When CsCuSnF6 [P312] is calculated with r2SCAN, the me* (∥ ab) is 0.66 mₑ and the electron effective mass along [001] is 0.83 mₑ.
We ran r²SCAN+rVV10 on C5H3N3 [P2_12_12_1] and found that its b-axis electron effective mass is 3.5 mₑ, its a-axis electron effective mass is 5.0 mₑ and its electron effective mass along [001] is 20 mₑ.
When K2PdS2 [Immm] is calculated with r2SCAN, the a-axis electron effective mass is 0.42 mₑ, the b-axis electron effective mass is 0.67 mₑ and the electron effective mass along [001] is 31 mₑ.
When stannous oxide [Pbcm] is calculated with r²SCAN+rVV10, the electron effective mass along [001] is 0.28 mₑ, the b-axis electron effective mass is 0.44 mₑ and the a-axis electron effective mass is 0.47 mₑ.
When lead(IV) sulfide [I4/mcm] is calculated with r2SCAN, the me* (∥ ab) is 0.19 mₑ and the electron effective mass along [001] is 0.21 mₑ.
When Rb2AgRhBr6 [P-3m1] is calculated with r²SCAN+rVV10, the me* (∥ ab) is 0.73 mₑ and the electron effective mass along [001] is 5.9 mₑ.
We ran r²SCAN+rVV10 on C6H5N2NaO6 [C2] and found that its electron m* at 8° relative to the c axis is 12 mₑ, its me* (8° from a*) is 15 mₑ and its b-axis electron effective mass is 34 mₑ.
We ran r²SCAN+rVV10 on C10H12N2O4S [P-1] and found that its electron effective mass along a direction 6° from the reciprocal axis c* is 1.2 mₑ, its electron effective mass at 5° from the a axis is 3.7 mₑ and its effective electron mass at 3° to the b* axis is 18 mₑ.
When Ni5Te2O12 [C2] is calculated with r²SCAN+U, the a-axis electron effective mass is 6.2 mₑ and the b-axis electron effective mass is 28 mₑ.
We ran r²SCAN+rVV10 on TlNpBr6 [C2/m] and found that its b-axis electron effective mass is 6.8 mₑ and its a-axis electron effective mass is 7.3 mₑ.
When PbTe5O11 [C2/c] is calculated with r2SCAN, the b-axis electron effective mass is 2.2 mₑ, the electron m* at 5° relative to the c axis is 3.2 mₑ and the me* (5° from a*) is 5.0 mₑ.
When FrCu3S2 [P-3m1] is calculated with r²SCAN+rVV10, the me* (∥ ab) is 0.39 mₑ and the electron effective mass along [001] is 0.64 mₑ.
When CuScOS [P4/nmm] is calculated with r2SCAN, the me* (∥ ab) is 1.5 mₑ and the electron effective mass along [001] is 1.4 mₑ.
When ordered Mg0.5Hg0.5O [C2/c] is calculated with r2SCAN, the me* (5° from a*) is 0.29 mₑ, the b-axis electron effective mass is 0.83 mₑ and the electron m* at 5° relative to the c axis is 0.88 mₑ.
We ran r2SCAN on CaSiO3 [C2/m] and found that its electron effective mass at 13° from the a axis is 0.46 mₑ, its b-axis electron effective mass is 0.52 mₑ and its electron effective mass along a direction 13° from the reciprocal axis c* is 0.53 mₑ.
When Y4Se7S [P1] is calculated with r2SCAN, the electron effective mass along a direction 3° from the reciprocal axis c* is 0.57 mₑ and the effective mass of electrons in the plane perpendicular to that direction is 0.34 mₑ.
We ran r2SCAN on CaZn3O4 [Amm2] and found that its a-axis electron effective mass is 0.26 mₑ, its b-axis electron effective mass is 0.27 mₑ and its electron effective mass along [001] is 0.27 mₑ.
When KLiFeCl4 [P21] is calculated with r²SCAN+U+rVV10, the a-axis electron effective mass is 6.4 mₑ, the b-axis electron effective mass is 8.6 mₑ and the effective mass of electrons along the ab-plane normal is 27 mₑ.
We ran r2SCAN on Sr2CeMgS5 [Cmc2_1] and found that its a-axis electron effective mass is 28 mₑ.
We ran r²SCAN+rVV10 on C14H14BrF3O2 [P-1] and found that its electron effective mass along a direction 19° from the reciprocal axis c* is 1.7 mₑ, its electron effective mass at 11° from the a axis is 2.7 mₑ and its effective electron mass at 6° to the b* axis is 15 mₑ.
We ran r²SCAN+rVV10 on Rb2BiScTe4 [P2/m] and found that its b-axis electron effective mass is 0.37 mₑ, its electron effective mass at 2° from [101] is 1.4 mₑ and its electron effective mass at 9° from [10−1] is 16 mₑ.
We ran r2SCAN on MnSbS2Cl [C2/m] and found that its b-axis electron effective mass is 0.22 mₑ, its electron effective mass along a direction 24° from the reciprocal axis c* is 1.1 mₑ and its electron effective mass at 13° from [10−1] is 5.4 mₑ.
We ran r2SCAN on LaIO5 [C2/c] and found that its electron effective mass perpendicular to the bc plane is 0.39 mₑ, its b-axis electron effective mass is 0.62 mₑ and its electron effective mass along [001] is 0.95 mₑ.
When K5LiGe2O7 [P2_1/c] is calculated with r2SCAN, the electron effective mass at 27° from [101] is 0.48 mₑ and the effective mass of electrons in the plane perpendicular to that direction is 0.46 mₑ.